Computed values

When α-quartz O$_2$Si (P3$_2$21, no. 154) is calculated with rigid-ion Morse (force field) (remark: doubtful), the energy relative to the C2/c structure is 17.78 meV/atom.

When cervantite (O$_2$Sb) is calculated with DFT-PBE, the energy relative to the C2/c structure is 1.51 meV/atom.